First-principles data

compound & space group & system & theory & remark & overall reaction energy per atom removed [eV] \\
\hline
(100) HfF4 surface & - & reaction Hf* + 4 F* + 2 Al(CH3)3(g) → Hf vacancy + HfF2(CH3)2(g) + 2 AlF(CH3)2(g) at a top Hf atom (originally bonded to 6 F), 1.52 nm² cell & ωB97M-V//r2SCAN+rVV10 & r2SCAN+rVV10 missed its lab check on which materials etch & 4.01 \\
fluorinated monoclinic HfO2(-111), with 18.3 F per nm² & - & reaction Hf* + 4 F* + 4 HCOOH(g) → Hf vacancy + Hf(HCOO)4(g) + 4 HF(g) at a top Hf atom (originally bonded to already come out onto the surface, 6.3 Å from its site, and has 6 F), in a rebuilt form of the surface, 1.31 nm² cell & rev-vdW-DF2//r2SCAN+rVV10 & r2SCAN+rVV10 missed its lab check on which materials etch; the surface has many rebuilt forms, and lower ones may exist; the surface is metastable, as it has a lower form & 3.16 \\
ScF3(100) surface at a six-coordinate site & - & reaction Sc* + 3 F* + 3 Sn(acac)2(g) → Sc vacancy + Sc(acac)3(g) + 3 SnF(acac)(g) at a top Sc atom (originally bonded to 6 F), 1.62 nm² cell & HSE06-D3(BJ)//r2SCAN+rVV10 & r2SCAN+rVV10 missed its lab check on which materials etch; includes a rearrangement of the surface; the vacancy's form may be peculiar to r2SCAN+rVV10 & 3.06 \\
amorphous-state AlF3 & - & reaction Al* + 3 F* + 2 HCOOH(g) → Al vacancy + AlF(HCOO)2(g) + 2 HF(g) at a top Al atom (originally bonded to 5 F), 1.39 nm² cell & HSE06-D3(BJ)//r2SCAN+rVV10 & r2SCAN+rVV10 missed its lab check on which materials etch; one site of one small amorphous model & 3.71 \\
bare (010) surface of β-Ga2O3 & - & reaction Ga* + 3 HCl(g) + 2 CO(g) → Ga vacancy holding 3 H + GaCl3(CO)2(g) at a top Ga atom (originally bonded to 3 O), 1.37 nm² cell & rev-vdW-DF2//r2SCAN+rVV10 & not checked against measurements; the surface is metastable, as it has a lower form & -4.17 \\
a-HfO2 surface, F surface density 6.7 nm⁻² & - & reaction Hf* + 4 F* + 4 Hhfac(g) → Hf vacancy + Hf(hfac)4(g) + 4 HF(g) at a top Hf atom (originally bonded to 5 F and 1 O), 1.19 nm² cell & HSE06-D3(BJ)//r2SCAN+rVV10 & r2SCAN+rVV10 missed its lab check on which materials etch; one patch of a glass that a learned potential made; the surface is metastable, as it has a lower form & 3.45 \\
MgCl2 in its bulk form & R-3m & etch reaction MgCl2(s) + 2 NMe3(g) → MgCl2(NMe3)2(g) & RPBE//r2SCAN+rVV10 & only r2SCAN+rVV10 has a lab check's verdict & -0.11 \\
(110) ZnF2 surface & - & reaction Zn* + 2 F* + SiH4(g) → Zn vacancy + ZnHF(g) + SiH3F(g) at a top Zn atom (originally bonded to 5 F), 1.65 nm² cell & rev-vdW-DF2//r2SCAN+rVV10 & r2SCAN+rVV10 missed its lab check on which materials etch & 2.21 \\
fluorinated wz-ZnO(10-10), 11.9 F nm⁻² & - & reaction Zn* + 2 F* + 2 SiCl4(g) → Zn vacancy + ZnCl2(g) + 2 SiFCl3(g) at a top Zn atom (originally bonded to 4 F and 1 O), 1.34 nm² cell & HSE06-D3(BJ)//r2SCAN+rVV10 & r2SCAN+rVV10 missed its lab check on which materials etch; the surface is metastable, as it has a lower form & 0.27 \\
GaF3(01-12) at its sixfold site & - & reaction Ga* + 3 F* + 2 Hhfac(g) → Ga vacancy + GaF(hfac)2(g) + 2 HF(g) at a top Ga atom (originally bonded to 6 F), 2.01 nm² cell & rev-vdW-DF2//r2SCAN+rVV10 & r2SCAN+rVV10 missed its lab check on which materials etch & 2.84 \\
bulk ZrF4 & C2/c & etch reaction ZrF4(s) + H2(g) → ZrHF3(g) + HF(g) & rev-vdW-DF2//r2SCAN+rVV10 & only r2SCAN+rVV10 has a lab check's verdict & 4.09 \\
(10-14) NiCl2 surface & - & reaction Ni* + 2 Cl* + HNMe2(g) → Ni vacancy + NiCl(NMe2)(g) + HCl(g) at a top Ni atom (originally bonded to 5 Cl), 1.44 nm² cell & ωB97M-V//r2SCAN+rVV10 & r2SCAN+rVV10 missed its lab check on which materials etch & 4.31 \\